Formula & Case & Method & Smallest-magnitude principal component of the carbon-13 HFC tensor [MHz] & A(¹³C) principal value (second largest in magnitude) [MHz] & Principal ¹³C hyperfine coupling constant of largest magnitude [MHz] & Part of the ¹³C hyperfine constant a_iso due to core-electron spin polarization [MHz] \\
\hline
diamond (carbon) & complex formed by Al on a lattice site and a C self-interstitial (Al_C–C_i), charge 0, spin 1/2, about C1 symmetry, nucleus: C with 4 C at 1.48 to 1.60 Å, 2.16 Å from the atom with the most spin & HSE06 & 50.0 & 51.8 & 68.2 & -4.19 \\
4H-carborundum & complex formed by Cl on the C site and Sc on the Si site (ClC–ScSi), 4H polytype, charge -1, spin 1/2, on the hexagonal site of C and the quasi-cubic site of Si, about C1 symmetry, nucleus: C with 4 Si at 1.88 to 1.89 Å, 4.38 Å from the atom with the most spin & HSE06 & 22.3 & 22.4 & 26.6 & -0.91 \\